First-principles data

[r²SCAN on HSE06 geometries] 2H-AlN, substitutional B impurity at the Al site adjacent to a substitutional B impurity at the Al site, charge +1, spin 1/2, about C1 symmetry, nucleus: N with 1 B at 1.60 Å and 2 Al at 1.94 to 1.96 Å, with the most spin (remark: in a test radical the isotropic part was over 25% off the all-electron value): isotropic ¹⁴N hyperfine coupling a = 51.7 MHz, axial ¹⁴N hyperfine coupling b (A∥ = a + 2b) = 37.4 MHz